Ca2PF in Pmmn, #59 / PET-MAD-S 1.6 (machine-learned potential) / E_form -2.40 eV/atom
cesium magnesium thallium telluride (CsMgTlTe2) in C2/m, #12 / AM05 / E_form -0.82 eV/atom